Crystal & Case & Theory & Remark & Result \\
\hline
amorphous indium gallium zinc oxide with an atomic ratio of In:Ga:Zn = 2:3:1 & O atom (neighbours Ga at 1.86 Å (which has 5 O), Ga at 1.87 Å (4 O), Ga at 1.93 Å (5 O)), quenched structure 4, no defects, broadening of 1 eV, energy axis shifted so the ZnO peak matches experiment & r2SCAN with half a core hole & not checked against measurements; a learned potential made the glass & O K-edge σ_abs at peak 1 of 2 1.63 Mb; maximum cross-section σ_max of O K-edge absorption peak 2 of 2 0.54 Mb \\
amorphous indium gallium zinc oxide with an atomic ratio of In:Ga:Zn = 3:1:2 & O atom (neighbours Zn at 2.02 Å (which has 4 O), Zn at 2.02 Å (4 O), In at 2.08 Å (5 O), In at 2.10 Å (5 O); 2.67 Å from the defect) at an O vacancy (charge +2; the missing O was bonded to 4 In; nearest metals In at 2.0 Å, In at 2.3 Å, In at 2.4 Å, In at 2.4 Å and Ga at 3.3 Å), smeared by 1 eV, energy axis anchored to the peak position measured for ZnO & LAK with a full core hole on r2SCAN geometries & not checked against measurements; a learned potential made the glass; includes a lasting rearrangement of the glass & O K-edge σ_abs at peak 1 of 5 0.31 Mb; maximum cross-section σ_max of O K-edge absorption peak 2 of 5 0.81 Mb; σ_abs at the 3rd of 5 O K-edge peaks 0.83 Mb; O K-edge XAS peak cross-section (peak 4 of 5) 0.83 Mb; O K-edge XAS peak cross-section (peak 5 of 5) 0.51 Mb \\
amorphous In-Zn-O with In:Zn = 5:1 & O atom (neighbours In at 2.09 Å (which has 6 O), In at 2.11 Å (6 O), In at 2.19 Å (5 O); 3.45 Å from the defect) at an O vacancy (charge 0; the missing O was bonded to 4 In; nearest metals In at 2.1 Å, In at 2.2 Å, In at 2.6 Å, In at 2.7 Å and Zn at 3.3 Å), smeared by 1 eV, energy axis anchored to the peak position measured for ZnO & r2SCAN with a full core hole & not checked against measurements; a learned potential made the glass; the structure isn't a minimum in HSE06 & O K-edge σ_abs at peak 1 of 2 0.82 Mb; maximum cross-section σ_max of O K-edge absorption peak 2 of 2 0.73 Mb \\
a-InGaZnO4 (cooling rate 270 K/ps) & O atom (neighbours Ga at 1.82 Å (which has 4 O), Zn at 1.95 Å (4 O), In at 2.09 Å (3 O); 2.6 Å from the defect) at an O vacancy (charge 0; the missing O was bonded to 1 In and 3 Zn; nearest metals In at 1.4 Å, Zn at 1.7 Å, Zn at 2.1 Å, Zn at 2.4 Å and Ga at 3.7 Å), smeared by 1 eV, energy axis anchored to the peak position measured for ZnO & r2SCAN with a full core hole & not checked against measurements; a learned potential made the glass & O K-edge σ_abs at peak 1 of 2 1.05 Mb; maximum cross-section σ_max of O K-edge absorption peak 2 of 2 0.45 Mb \\
amorphous In-Ga-Zn oxide (In:Ga:Zn = 1:2:1) & O atom (neighbours Ga at 1.80 Å (which has 4 O), Ga at 1.97 Å (5 O), Zn at 2.03 Å (4 O), Zn at 2.49 Å (5 O); 2.17 Å from the defect) at an O vacancy (charge +2; the missing O was bonded to 2 Ga and 2 Zn; nearest metals Ga at 2.1 Å, Zn at 2.2 Å, Zn at 2.5 Å, Ga at 2.6 Å and Ga at 3.4 Å), 1 eV broadening, energy scale calibrated to ZnO's measured peak & r2SCAN with half a core hole & not checked against measurements; a learned potential made the glass & O K-edge σ_abs at peak 1 of 3 1.05 Mb; maximum cross-section σ_max of O K-edge absorption peak 2 of 3 0.98 Mb; σ_abs at the 3rd of 3 O K-edge peaks 0.52 Mb \\
amorphous In-Ga-Zn oxide (In:Ga:Zn = 2:1:1) & O atom (of a hydroxyl; neighbours Ga at 1.87 Å (which has 4 O), In at 2.17 Å (6 O); H at 0.983 Å; 0.98 Å from the defect) at interstitial H (charge +1; as a hydroxyl; nearest metals Ga at 2.3 Å, In at 2.6 Å, In at 2.8 Å, Ga at 3.1 Å and In at 3.2 Å), 1 eV broadening, energy scale calibrated to ZnO's measured peak & LAK with a full core hole on r2SCAN geometries & not checked against measurements; a learned potential made the glass; includes a lasting rearrangement of the glass & O K-edge σ_abs at peak 1 of 2 1.46 Mb; maximum cross-section σ_max of O K-edge absorption peak 2 of 2 1.03 Mb \\
amorphous indium gallium zinc oxide with an atomic ratio of In:Ga:Zn = 10:1:1 & O atom (neighbours In at 2.08 Å (which has 3 O), In at 2.12 Å (5 O), In at 2.26 Å (5 O), In at 2.52 Å (6 O); 2.87 Å from the defect) at an O vacancy (charge 0; the missing O was bonded to 4 In; nearest metals In at 1.4 Å, In at 2.1 Å, In at 2.2 Å, In at 2.5 Å and In at 3.8 Å), smeared by 1 eV, energy axis anchored to the peak position measured for ZnO & r2SCAN with a full core hole & not checked against measurements; a learned potential made the glass; it may ionize in a larger cell & O K-edge σ_abs at peak 1 of 4 0.81 Mb; maximum cross-section σ_max of O K-edge absorption peak 2 of 4 0.98 Mb; σ_abs at the 3rd of 4 O K-edge peaks 0.69 Mb; O K-edge XAS peak cross-section (peak 4 of 4) 0.34 Mb \\
amorphous In-Zn-O with In:Zn = 2:1 & O atom (neighbours In at 2.14 Å (which has 5 O), In at 2.17 Å (6 O), In at 2.19 Å (5 O), In at 2.25 Å (5 O); 2.91 Å from the defect) at an O vacancy (charge +2; the missing O was bonded to 2 In and 2 Zn; nearest metals Zn at 2.0 Å, In at 2.2 Å, Zn at 2.3 Å, In at 2.4 Å and In at 3.6 Å), smeared by 1 eV, energy axis anchored to the peak position measured for ZnO & r2SCAN with a full core hole & not checked against measurements; a learned potential made the glass; includes a lasting rearrangement of the glass & O K-edge σ_abs at peak 1 of 4 1.17 Mb; maximum cross-section σ_max of O K-edge absorption peak 2 of 4 0.67 Mb; σ_abs at the 3rd of 4 O K-edge peaks 0.60 Mb; O K-edge XAS peak cross-section (peak 4 of 4) 0.41 Mb \\
amorphous indium gallium zinc oxide with an atomic ratio of In:Ga:Zn = 3:2:1 & O atom (neighbours Ga at 1.90 Å (which has 4 O), Ga at 1.95 Å (5 O), In at 2.07 Å (6 O)), quenched structure 3, no defects, broadening of 1 eV, energy axis shifted so the ZnO peak matches experiment & r2SCAN with a full core hole & not checked against measurements; a learned potential made the glass & O K-edge σ_abs at peak 1 of 3 0.88 Mb; maximum cross-section σ_max of O K-edge absorption peak 2 of 3 0.96 Mb; σ_abs at the 3rd of 3 O K-edge peaks 0.54 Mb \\
amorphous In-Zn-O with In:Zn = 1:2 & O atom (neighbours Zn at 2.01 Å (which has 4 O), Zn at 2.03 Å (4 O), In at 2.21 Å (6 O), In at 2.23 Å (5 O)), quenched structure 2, no defects, broadening of 1 eV, energy axis shifted so the ZnO peak matches experiment & r2SCAN with half a core hole & not checked against measurements; a learned potential made the glass & O K-edge σ_abs at peak 1 of 4 1.06 Mb; maximum cross-section σ_max of O K-edge absorption peak 2 of 4 0.77 Mb; σ_abs at the 3rd of 4 O K-edge peaks 0.56 Mb; O K-edge XAS peak cross-section (peak 4 of 4) 0.52 Mb \\
amorphous In-Zn oxide (In:Zn = 1:3) & O atom (neighbours Zn at 1.95 Å (which has 4 O), Zn at 2.01 Å (4 O), Zn at 2.02 Å (4 O), In at 2.28 Å (6 O)), defect-free, quenched sample 5, 1 eV broadening, energy scale calibrated to ZnO's measured peak & LAK with a full core hole on r2SCAN geometries & not checked against measurements; a learned potential made the glass & O K-edge σ_abs at peak 1 of 3 1.09 Mb; maximum cross-section σ_max of O K-edge absorption peak 2 of 3 0.64 Mb; σ_abs at the 3rd of 3 O K-edge peaks 0.39 Mb \\
amorphous In-Zn oxide (In:Zn = 1:1) & O atom (neighbours In at 2.12 Å (which has 5 O), In at 2.14 Å (6 O), In at 2.16 Å (5 O)), defect-free, quenched sample 7, 1 eV broadening, energy scale calibrated to ZnO's measured peak & r2SCAN with half a core hole & not checked against measurements; a learned potential made the glass & O K-edge σ_abs at peak 1 of 3 1.18 Mb; maximum cross-section σ_max of O K-edge absorption peak 2 of 3 0.77 Mb; σ_abs at the 3rd of 3 O K-edge peaks 0.79 Mb \\
amorphous In-Ga-O with In:Ga = 1:2 & O atom (neighbours Ga at 1.85 Å (which has 5 O), Ga at 1.98 Å (5 O), In at 2.23 Å (6 O)), quenched structure 7, no defects, broadening of 1 eV, energy axis shifted so the ZnO peak matches experiment & r2SCAN with half a core hole & not checked against measurements; a learned potential made the glass & O K-edge σ_abs at peak 1 of 5 0.92 Mb; maximum cross-section σ_max of O K-edge absorption peak 2 of 5 0.97 Mb; σ_abs at the 3rd of 5 O K-edge peaks 0.74 Mb; O K-edge XAS peak cross-section (peak 4 of 5) 0.74 Mb; O K-edge XAS peak cross-section (peak 5 of 5) 0.49 Mb \\
amorphous Ga-Zn-O with Ga:Zn = 2:1 & O atom (neighbours Ga at 1.77 Å (which has 4 O), Ga at 1.85 Å (3 O), Zn at 2.20 Å (5 O); 3.14 Å from the defect) at an O vacancy (charge 0; the missing O was bonded to 2 Ga and 2 Zn; nearest metals Ga at 1.6 Å, Ga at 1.8 Å, Zn at 2.5 Å, Zn at 2.6 Å and Zn at 2.8 Å), smeared by 1 eV, energy axis anchored to the peak position measured for ZnO & r2SCAN with a full core hole & not checked against measurements; a learned potential made the glass & O K-edge σ_abs at peak 1 of 4 0.76 Mb; maximum cross-section σ_max of O K-edge absorption peak 2 of 4 0.95 Mb; σ_abs at the 3rd of 4 O K-edge peaks 0.78 Mb; O K-edge XAS peak cross-section (peak 4 of 4) 0.46 Mb \\
amorphous In-Ga-O with In:Ga = 1:5 & O atom (neighbours Ga at 1.81 Å (which has 4 O), Ga at 1.91 Å (4 O), Ga at 2.01 Å (6 O); 3.63 Å from the defect) at an O vacancy (charge 0; the missing O was bonded to 3 Ga; nearest metals Ga at 1.4 Å, Ga at 1.8 Å, Ga at 2.2 Å, Ga at 3.4 Å and Ga at 3.4 Å), smeared by 1 eV, energy axis anchored to the peak position measured for ZnO & r2SCAN with half a core hole & not checked against measurements; a learned potential made the glass & O K-edge σ_abs at peak 1 of 3 1.17 Mb; maximum cross-section σ_max of O K-edge absorption peak 2 of 3 1.46 Mb; σ_abs at the 3rd of 3 O K-edge peaks 0.81 Mb \\
amorphous indium gallium zinc oxide with an atomic ratio of In:Ga:Zn = 4:2:3 & O atom (neighbours Ga at 1.82 Å (which has 4 O), Ga at 1.96 Å (5 O), In at 2.09 Å (5 O)), quenched structure 5, no defects, broadening of 1 eV, energy axis shifted so the ZnO peak matches experiment & r2SCAN with half a core hole & not checked against measurements; a learned potential made the glass & O K-edge σ_abs at peak 1 of 2 1.23 Mb; maximum cross-section σ_max of O K-edge absorption peak 2 of 2 0.93 Mb \\
amorphous Ga-Zn-O with Ga:Zn = 5:1 & O atom (neighbours Ga at 1.85 Å (which has 4 O), Ga at 1.90 Å (4 O), Ga at 1.94 Å (3 O); 2.88 Å from the defect) at an O vacancy (charge 0; the missing O was bonded to 2 Ga and 1 Zn; nearest metals Ga at 1.6 Å, Ga at 1.7 Å, Zn at 2.6 Å, Ga at 3.0 Å and Ga at 3.3 Å), smeared by 1 eV, energy axis anchored to the peak position measured for ZnO & r2SCAN with a full core hole & not checked against measurements; a learned potential made the glass & absorption cross-section at the only O K-edge peak 1.54 Mb \\
In2O3 in the amorphous phase & O atom (neighbours In at 2.00 Å (which has 5 O), In at 2.08 Å (6 O), In at 2.11 Å (5 O)), quenched structure 7, no defects, broadening of 1 eV, energy axis shifted so the ZnO peak matches experiment & r2SCAN with a full core hole & not checked against measurements; a learned potential made the glass & O K-edge σ_abs at peak 1 of 3 0.74 Mb; maximum cross-section σ_max of O K-edge absorption peak 2 of 3 0.98 Mb; σ_abs at the 3rd of 3 O K-edge peaks 0.62 Mb \\
amorphous In-Ga oxide (In:Ga = 2:1) & O atom (neighbours Ga at 1.80 Å (which has 4 O), Ga at 1.92 Å (5 O), In at 2.16 Å (6 O)), defect-free, quenched sample 5, 1 eV broadening, energy scale calibrated to ZnO's measured peak & LAK with a full core hole on r2SCAN geometries & not checked against measurements; a learned potential made the glass & O K-edge σ_abs at peak 1 of 4 0.94 Mb; maximum cross-section σ_max of O K-edge absorption peak 2 of 4 0.90 Mb; σ_abs at the 3rd of 4 O K-edge peaks 0.73 Mb; O K-edge XAS peak cross-section (peak 4 of 4) 0.36 Mb \\
amorphous Ga-Zn oxide (Ga:Zn = 1:1) & O atom (neighbours Zn at 1.87 Å (which has 4 O), Zn at 2.01 Å (4 O), Zn at 2.01 Å (4 O), Zn at 2.08 Å (4 O)), defect-free, quenched sample 8, rearranged to a lower form, 1 eV broadening, energy scale calibrated to ZnO's measured peak & r2SCAN with a full core hole & not checked against measurements; a learned potential made the glass & O K-edge σ_abs at peak 1 of 3 1.07 Mb; maximum cross-section σ_max of O K-edge absorption peak 2 of 3 0.73 Mb; σ_abs at the 3rd of 3 O K-edge peaks 0.49 Mb \\
amorphous In-Ga-O with In:Ga = 3:1 & O atom (neighbours Ga at 1.88 Å (which has 4 O), Ga at 1.89 Å (4 O), In at 2.23 Å (6 O)), quenched structure 5, no defects, broadening of 1 eV, energy axis shifted so the ZnO peak matches experiment & r2SCAN with a full core hole & not checked against measurements; a learned potential made the glass & absorption cross-section at the only O K-edge peak 1.34 Mb \\
amorphous indium gallium zinc oxide with an atomic ratio of In:Ga:Zn = 2:1:3 & O atom (neighbours Zn at 1.97 Å (which has 4 O), In at 2.03 Å (5 O), In at 2.13 Å (6 O)), quenched structure 6, no defects, broadening of 1 eV, energy axis shifted so the ZnO peak matches experiment & LAK with a full core hole on r2SCAN geometries & not checked against measurements; a learned potential made the glass & O K-edge σ_abs at peak 1 of 2 1.11 Mb; maximum cross-section σ_max of O K-edge absorption peak 2 of 2 0.61 Mb \\
amorphous indium gallium zinc oxide with an atomic ratio of In:Ga:Zn = 1:1:4 & O atom (of a hydroxyl; neighbours Zn at 1.99 Å (which has 4 O), Ga at 2.01 Å (4 O), Zn at 2.25 Å (4 O); H at 0.992 Å; 0.99 Å from the defect) at interstitial H (charge +1; as a hydroxyl; nearest metals Zn at 2.4 Å, Ga at 2.4 Å, Zn at 2.6 Å, In at 2.7 Å and Ga at 3.3 Å), smeared by 1 eV, energy axis anchored to the peak position measured for ZnO & r2SCAN with a full core hole & not checked against measurements; a learned potential made the glass; includes a lasting rearrangement of the glass & absorption cross-section at the only O K-edge peak 1.79 Mb \\
amorphous indium gallium zinc oxide with an atomic ratio of In:Ga:Zn = 1:4:1 & O atom (neighbours Ga at 1.83 Å (which has 4 O), Ga at 1.89 Å (4 O), In at 2.20 Å (5 O)), quenched structure 3, no defects, broadening of 1 eV, energy axis shifted so the ZnO peak matches experiment & LAK with a full core hole on r2SCAN geometries & not checked against measurements; a learned potential made the glass & O K-edge σ_abs at peak 1 of 4 1.29 Mb; maximum cross-section σ_max of O K-edge absorption peak 2 of 4 1.01 Mb; σ_abs at the 3rd of 4 O K-edge peaks 0.73 Mb; O K-edge XAS peak cross-section (peak 4 of 4) 0.41 Mb \\
amorphous indium gallium zinc oxide with an atomic ratio of In:Ga:Zn = 5:1:3 & O atom (neighbours Zn at 1.90 Å (which has 4 O), Zn at 2.01 Å (4 O), Zn at 2.03 Å (4 O), In at 2.29 Å (5 O); 3.36 Å from the defect) at an O vacancy (charge +2; the missing O was bonded to 2 In and 2 Zn; nearest metals In at 2.1 Å, Zn at 2.4 Å, In at 2.6 Å, Zn at 2.8 Å and Zn at 2.8 Å), smeared by 1 eV, energy axis anchored to the peak position measured for ZnO & LAK with a full core hole on r2SCAN geometries & not checked against measurements; a learned potential made the glass; includes a lasting rearrangement of the glass & O K-edge σ_abs at peak 1 of 3 1.09 Mb; maximum cross-section σ_max of O K-edge absorption peak 2 of 3 0.86 Mb; σ_abs at the 3rd of 3 O K-edge peaks 0.39 Mb \\
amorphous indium gallium zinc oxide with an atomic ratio of In:Ga:Zn = 1:3:6 & O atom (neighbours Zn at 1.90 Å (which has 3 O), Zn at 1.97 Å (4 O), Zn at 2.02 Å (4 O), Zn at 2.05 Å (4 O); 2.74 Å from the defect) at an O vacancy (charge +2; the missing O was bonded to 1 Ga and 3 Zn; nearest metals Zn at 2.3 Å, Zn at 2.5 Å, Zn at 2.6 Å, Ga at 2.8 Å and Zn at 3.2 Å), smeared by 1 eV, energy axis anchored to the peak position measured for ZnO & r2SCAN with half a core hole & not checked against measurements; a learned potential made the glass; includes a lasting rearrangement of the glass & O K-edge σ_abs at peak 1 of 2 0.96 Mb; maximum cross-section σ_max of O K-edge absorption peak 2 of 2 1.21 Mb \\
amorphous Ga-Zn-O with Ga:Zn = 1:2 & O atom (neighbours Zn at 1.90 Å (which has 4 O), Zn at 1.98 Å (4 O), Zn at 1.98 Å (4 O), Zn at 2.03 Å (4 O)), quenched structure 4, no defects, broadening of 1 eV, energy axis shifted so the ZnO peak matches experiment & LAK with a full core hole on r2SCAN geometries & not checked against measurements; a learned potential made the glass & O K-edge σ_abs at peak 1 of 3 1.13 Mb; maximum cross-section σ_max of O K-edge absorption peak 2 of 3 0.46 Mb; σ_abs at the 3rd of 3 O K-edge peaks 0.36 Mb \\
amorphous indium gallium zinc oxide with an atomic ratio of In:Ga:Zn = 1:3:2 & O atom (neighbours Ga at 1.81 Å (which has 4 O), Zn at 1.89 Å (4 O), In at 2.17 Å (5 O)), quenched structure 7, no defects, broadening of 1 eV, energy axis shifted so the ZnO peak matches experiment & r2SCAN with a full core hole & not checked against measurements; a learned potential made the glass & O K-edge σ_abs at peak 1 of 2 0.73 Mb; maximum cross-section σ_max of O K-edge absorption peak 2 of 2 1.06 Mb \\
amorphous In-Ga-Zn oxide (In:Ga:Zn = 5:1:6) & mean spectrum of 8 random O atoms, defect-free, quenched sample 6, 1 eV broadening, energy scale calibrated to ZnO's measured peak & r2SCAN with a full core hole & not checked against measurements; a learned potential made the glass & absorption cross-section at the only O K-edge peak 0.92 Mb \\
amorphous In-Ga oxide (In:Ga = 1:1) & O atom (neighbours Ga at 1.91 Å (which has 5 O), In at 2.08 Å (5 O), In at 2.13 Å (5 O)), defect-free, quenched sample 5, 1 eV broadening, energy scale calibrated to ZnO's measured peak & r2SCAN with half a core hole & not checked against measurements; a learned potential made the glass & O K-edge σ_abs at peak 1 of 3 0.80 Mb; maximum cross-section σ_max of O K-edge absorption peak 2 of 3 0.98 Mb; σ_abs at the 3rd of 3 O K-edge peaks 0.85 Mb \\
amorphous In-Ga-Zn oxide (In:Ga:Zn = 2:2:1) & O atom (neighbours Ga at 1.94 Å (which has 5 O), In at 2.05 Å (4 O), In at 2.17 Å (6 O), In at 2.34 Å (6 O)), defect-free, quenched sample 7, 1 eV broadening, energy scale calibrated to ZnO's measured peak & r2SCAN with half a core hole & not checked against measurements; a learned potential made the glass & O K-edge σ_abs at peak 1 of 2 0.80 Mb; maximum cross-section σ_max of O K-edge absorption peak 2 of 2 1.15 Mb \\